B3LYP-D4/C-PCM with 12 explicit outer waters predicts that aqueous [Cu(NH3)(H2O)5]³⁺ (octahedral, triplet) (remark: a structure keeps a stray imaginary mode) has an average Cu–NH3 bond length of 2.043 Å, an average Cu–Ow bond distance of 2.019 Å, a number of hydrogen bonds accepted from the solute by outer-shell water molecules of 12 and a number of solute–outer water hydrogen bonds with the solute as acceptor of 4.

r²SCAN+rVV10 predicts that the etch step *InBr2 + Br2(g) → *InBr2-Br + Br (on 1 As), where Br is shared with In (Br2 splitting its Br-Br bond; once the site has reacted with 2 Br2) on clean InAs(110) (simulation cell with a 1.57 nm² cross-section parallel to the surface) has a d(In–Br) of the new bond in the product of 2.75 Å.

r²SCAN with HSE06 band edges gives Au on the Y site in Al₃YN₄ (Cm) (atomically ordered alloy) a zero-phonon line energy E_ZPL for capture of an electron by the defect with charge 0 of 1.96 eV, a reorganisation energy λ for electron capture by a centre of charge 0 of 0.63 eV, an average phonon energy for electron capture in charge state 0 of 60 meV, a classical ΔEb for nonradiative electron capture at charge 0 of 0.71 eV and a full width at half maximum of the emission band at 300 K for electron capture at charge 0 of 0.50 eV.

B3LYP-D4/C-PCM gives the fourth transition state in the aqueous cleavage of the Si-N bond of Si(OPO(OH)2)(OH)2-NHSiH3 (a cluster model of nitride in phosphoric acid) by HF with H3PO4 (3 further explicit waters, etchant at 1 mol/L, its parts already together, associative path; at this point: Si-N breaks) a Si–N_LG distance (LG: leaving group) of 2.462 Å and a magnitude of the unstable-mode frequency of 168 1/cm.

transition-state theory on r²SCAN+rVV10 gives one H2O molecule in amorphous Hf2Si2O5N2 (at one cell's bottleneck, centred 1.18 Å from the nearest atom of the undisturbed glass, closest contact H to O 1.79 Å) (remark: not checked against measurements; a learned potential made the glass; bonds of the glass change; for the intact gas, which may also react with the glass; the gas reacts beyond the saddle; uncertain by an order of magnitude or more; a real film may be far more permeable) a decadic logarithm of the gas permeability coefficient in mol·m⁻¹·s⁻¹·Pa⁻¹ for that cell at infinite dilution and 200 °C of -39.9, a decadic logarithm of the gas permeability coefficient in mol·m⁻¹·s⁻¹·Pa⁻¹ for that cell at infinite dilution and 400 °C of -32.9 and a decadic logarithm of the gas permeability coefficient in mol·m⁻¹·s⁻¹·Pa⁻¹ for that cell at infinite dilution and 900 °C of -25.8.

rev-vdW-DF2 gives the band of the O-H stretch of weakly hydrogen-bonded OH bonded to Si (the lower in wavenumber of 2 such; 4 modes per cell) at the reacting site after the step O-SiMe3* + BCl3 → O-BCl2* + SiMe3Cl (earlier: SiMe3(NMe2) binds at O-H and loses NMe2 as HNMe2) on alpha-cristobalite SiO₂ (101) surface carrying 4.9 × 10¹⁴ single silanols/cm² (cell covering 1.6 square nanometres) (remark: the product may have lower forms) an average length of the bonds undergoing the stretching vibration of 0.976 Å.

r²SCAN with half a core hole predicts that the O atom (of those within 4 Å) whose 1s level changes most at an O vacancy (charge +2) in amorphous InGaZnO₄ (a-InGaZnO₄) (remark: such values missed their lab check; a learned potential made the glass; some sites include a lasting rearrangement of the glass) has a ΔE_onset at the O K absorption edge (same atom, with defect minus without), mean over the 7 sites with 1 In + 2 Ga coordination of 0.07 eV, an O K-edge XANES onset-energy shift relative to the defect-free host at the same atom, averaged over the 8 sites coordinated by 1 In, 1 Ga and 1 Zn of -0.16 eV and an O K-edge XANES onset-energy shift relative to the defect-free host at the same atom, averaged over the 11 sites coordinated by 1 In, 1 Ga and 2 Zn of 0.03 eV.

r²SCAN predicts that P42/nmc-phase Hf₀.₂₅Zr₀.₇₅O₂ whose cation sites are 12.5% Ga and whose O sites are 3.12% vacant, the vacancies compensating the dopant (cell and ions relaxed to zero stress, single Zr₂₁Hf₇Ga₄O₆₂ SQS cell) (remark: the same calculation in r2SCAN+rVV10 missed its lab check; the polar phase is strongly distorted; the tetragonal cell is distorted, and is tetragonal only on average) has a ΔE relative to the polar Pca2_1 phase of -31.4 meV per formula unit.

r²SCAN with a full core hole predicts that a random O atom in a-GaZnO (Ga:Zn = 5:1) (without defects) (remark: such values missed their lab check; a learned potential made the glass) has a site-averaged O K-edge XANES onset energy (64 sites, 0.25 Mb cross-section criterion, 1 eV broadening, energy scale aligned with the measured ZnO peak) of 532.74 eV, a photon energy at which the O K-edge absorption cross-section rises to 0.25 Mb (lowest of 64 sites, 1 eV broadening, calibrated on the experimental ZnO peak) of 531.57 eV, a highest site-resolved O K-edge NEXAFS onset (64 sites, threshold of 0.25 Mb, spectra broadened by 1 eV and calibrated to the experimental peak of ZnO) of 533.51 eV, a 1σ width of the distribution of O K-edge absorption onset energies over 64 sites of 0.43 eV, an average O K-edge NEXAFS onset energy (27 sites each bonded to 2 Ga and 1 Zn, 0.25 Mb cross-section criterion, 1 eV broadening, aligned using the experimental ZnO peak) of 532.56 eV and a ⟨E_onset⟩ of the O K edge (mean of 26 sites coordinated to 3 Ga, σ_abs = 0.25 Mb, broadening 1 eV, aligned to exp. ZnO peak) of 532.95 eV.

HSE predicts that Au on the Zr site in m-ZrO₂ (overall spin moment 1 μB when the defect charge is 0, 0 μB when it is -1) (remark: one charge is never the lowest (negative U); the host also self-traps holes; such energies were too low in their lab check) has a vertical photoionisation energy for hole release from charge state 0 of 2.60 eV.

DD-r²SCAN predicts that Bi on the B site in cubic BAs (F4̄3m) (overall spin moment 0 μB when the defect charge is +2, 1 μB when it is +1) (remark: such values missed their lab check) has a full width at half maximum of the emission band at 0 K for electron capture at charge +2 of 0.13 eV and an emission FWHM at 0 K for hole capture in charge state +1 of 0.13 eV.

r²SCAN molecular dynamics gives one impact of a neutral 75 eV Ar atom on (2×1)-reconstructed silicon (100) surface with one chlorine atom bonded to each dimer atom (perpendicular impact 0.1 Å from the topmost atom (Cl), trajectory 0.10 Å from Cl at +1.9 Å relative to the top and 0.67 Å from Si at the top, substrate T = 0 K, depth referenced to the highest host atom, negative values above it) (remark: one trajectory, not a mean) an increase in potential energy at t = 0.7 fs of -0.01 eV, an increase in potential energy at t = 4.1 fs of 0.07 eV, an increase in potential energy at t = 7.5 fs of 1.08 eV, an increase in potential energy at t = 11 fs of 7.98 eV, an increase in potential energy at t = 15 fs of 35.31 eV and an increase in potential energy at t = 16 fs of 38.68 eV.

r²SCAN gives GaAs (F-43m) with 6.25% of the As atoms replaced by Sb (1.4×10²¹ cm⁻³) (neutral dopants on a regular lattice, r2SCAN cell of the dopant-free crystal, SOC off) (remark: not checked against measurements) an undoped-host L-valley offset EL − Ec of 0.411 eV and a change in L-valley energy upon doping, measured from the conduction band edge of -0.044 eV.

r²SCAN predicts that an O vacancy near the interface of orthorhombic HfO2(100) on amorphous Al2O3 (4.6 Å into the orthorhombic HfO2 from interface 2, at a site bonded to 3 Hf) (remark: one site in one model; the same calculation in HSE06 missed its lab check) has a Fermi energy, from the orthorhombic HfO₂ VBM, at which charge states +2 and +1 are equally stable of 2.82 eV, a Fermi energy, from the orthorhombic HfO₂ VBM, at which charge states +1 and 0 are equally stable of 3.36 eV and a Fermi energy, from the orthorhombic HfO₂ VBM, at which charge states 0 and -2 are equally stable of 4.47 eV.

PBE0-D3(BJ) on r²SCAN+rVV10 geometries gives the reaction Y-O + H2 → Y-H + H-O of one molecule with one Y-O bond in non-crystalline Y₂O₃ (one bond chosen for a low-lying TS, d(Y–O) = 2.29 Å, ∠Y–O–Y = 104° and 151° from this bond, 6 O on the attacked Y, 3 Y on the leaving O) (remark: the same calculation in r2SCAN+rVV10 missed its lab check on reaction energies; a learned potential made the glass; other bonds change too; the search is unsure in glasses with a metal; the attacked bond doesn't fully break) a reaction energy ΔE referenced to the isolated molecule and the bare glass, negative if favorable of -0.24 eV.

r²SCAN with semicore states predicts that an O atom (bonded to 1 Ga and 2 Zn at 1.88 to 1.91 Å) in a-GaZnO (Ga:Zn = 1:2) (defect-free quenched configuration #5) (remark: such values missed their lab check; a learned potential made the glass) has an electric quadrupole coupling constant C_Q of the O-17 nucleus of 4.94 MHz.

PBEsol (partly with r²SCAN force constants) + T-matrix and Boltzmann transport predicts that Cd on the In site in c-In₂O₃ (In site with C2 symmetry, charge state -1, free-carrier scattering neglected, defect concentration 1 × 10²⁰ cm⁻³) (remark: the same calculation in r2SCAN missed its lab check on dopants that give free carriers; the defect's scattering is probably a little low) has a 300 K lattice thermal conductivity with phonon MFPs boundary-limited to 20 nm of 3.50 W m-1 K-1, a 300 K lattice thermal conductivity with phonon MFPs boundary-limited to 100 nm of 5.85 W m-1 K-1 and a 300 K lattice thermal conductivity with phonon MFPs boundary-limited to 1000 nm of 9.85 W m-1 K-1.

r²SCAN gives an O atom (neighbours Ga at 1.89 Å (which has 4 O), Ga at 1.89 Å (4 O), In at 2.27 Å (5 O), In at 2.28 Å (6 O); 2.49 Å from the defect) at an O vacancy (charge +2; the missing O was bonded to 3 In and 1 Ga; nearest metals Ga at 2.3 Å, In at 2.6 Å, In at 2.6 Å, In at 2.6 Å and Zn at 2.7 Å) in amorphous oxide with a metal composition of In:Ga:Zn = 4:1:1 (remark: not checked against measurements; a learned potential made the glass; without the cell's charged background, about 0.2 eV higher per unit of positive charge; with the core hole its sign may differ) a ΔEB(O 1s, initial state) with respect to the pristine-film O average of 0.89 eV and an O 1s binding energy shift in the initial-state approximation, relative to the same atom without the defect of 0.47 eV.

r²SCAN ΔSCF on r²SCAN+rVV10 geometries predicts that a surface W atom (bonded to H and 10 W; level with the adsorbate-free surface's top heavy atom; one of 2 alike) beside the adsorbed product of the step SiH3(NiPr2) → SiH3* + NiPr2* on bare W(110) (coverage 0.88 per nm²) (remark: its lab check passed, but had no case like this; the product may have lower forms) has a W 4f7/2 core-level binding energy (CLBE, Fermi-level reference, aligned to one measured peak) of 31.04 eV, a XPS chemical shift of W 4f7/2 from the substrate component of -0.35 eV, a W 4f7/2 XPS shift due to initial-state effects, measured from the substrate's own peak of -0.18 eV and a W 4f7/2 XPS shift due to final-state effects, measured from the substrate's own peak of -0.17 eV.

r²SCAN predicts that O-deficient, N-doped tetragonal Hf₀.₅Zr₀.₅O₂ (P42/nmc) with 3.12% N on anion sites and 1.56% compensating vacancies on O sites (-2% biaxial strain relative to the polar phase's (111) plane, lowest-energy orientation for this phase, one Hf₁₆Zr₁₆O₆₁N₂ SQS cell) (remark: the same calculation in r2SCAN+rVV10 missed its lab check; the tetragonal cell is distorted, and is tetragonal only on average; linear only in small fields; functionals disagree widely) has a mean static relative permittivity at constant strain of 19.9, a static εzz at fixed strain, z along the film normal and the fourfold axis at about 55° to z of 15.6, a lowest principal clamped static permittivity ε^S of 15.4, an intermediate principal static κ at fixed strain of 16.0 and a largest principal static dielectric constant at fixed strain of 28.4.

rev-vdW-DF2 predicts that the reaction AlH(hfac)* → Al(hfac)* + H* on Al/Cu-terminated θ-CuAl2(101) (hfac: hexafluoroacetylacetonate) has an Al-H bond length in the transition state (breaking bond) of 2.60 Å, an absolute value of the transition-state imaginary frequency, frozen slab of 269 1/cm, a net Bader charge of the adsorbate at the transition state of -1.23 e and a ZPE correction to Ea,fwd of -0.06 eV.

HSE predicts that Sc on the Si site in sinoite (Si₂N₂O) (most stable geometry for each charge state) (remark: the supercell may bias an open shell's anisotropy; not checked against measurements) has a formation energy shift per percent of tensile biaxial (001) strain, q = +1, at EF = EV of -156 meV/% and a dE_f/dε (uniaxial stress ∥ [100], tensile ε > 0, q = +1, EF = E_VBM) of -107 meV/%.

HSE06 at r²SCAN's lattice predicts that Al on Si's site in 4H-SiC (P63mc) (4H polytype, charge -1, C3v symmetry, atom: the defect's Al, with 4 C as neighbours) has an ωE (stiffest axis, all other atoms clamped) of 451 1/cm.

r²SCAN+rVV10 predicts that antipolar orthorhombic Pbca HfO₂ with cation fractions of 12.5% yttrium and 6.25% molybdenum (cell and ions relaxed to zero stress, single Hf₂₆Y₄Mo₂O₆₄ SQS cell) (remark: not checked against measurements) has a ΔE relative to the polar Pca2_1 phase of -7.9 meV per formula unit.